compound, space group, case, functional, remark, result, measured
AgNaH2F4(010) surface, No. 12, 3.5 Å slab, GGA-PBEsol, -, theoretical E_g (direct) 3.193 eV, -
ScCu3In2O6, C2/m, "(010) surface, 14.8 Å film", HSE, -, electron affinity 3.06 eV, -
Zn2SiO4, Pbam, -, GGA-PBEsol, -, formation energy per atom -1.96 eV atom⁻¹, "Zn2SiO4 (willemite, R-3): formation enthalpy -391.9 kcal/mol (298 K)"
Zr3O, No. 182, "neutral oxygen self-interstitial, Zr-rich environment, 24 atoms per supercell", r²SCAN, doubtful: it includes the strain energy of another functional's geometry, E_f 0.36 eV, -
Sc2Ge2Te5, No. 164, "neutral vacant germanium site, relative to the pure elements, supercell of 36 atoms", rev-vdW-DF2, doubtful, E_f 0.32 eV, -
Ga3AlN4, P3m1, "C substituting for N (site 3 of 4), 1 in 16", SevenNet-l3i5 (machine-learned potential), -, substitutional energy 3.63 eV, -
SbScSe2Te, No. 160, "two-dimensional (2D) nanosheet, 1-layer slab", LDA, doubtful: it includes the strain energy of another functional's geometry, formation energy per atom -0.77 eV atom⁻¹, -
AlGa2P3, No. 156, -, MS2, -, theoretical widest gap in the density of states around E_F 1.874 eV; theoretical HOMO-LUMO energy gap ΔE_HL 1.874 eV, -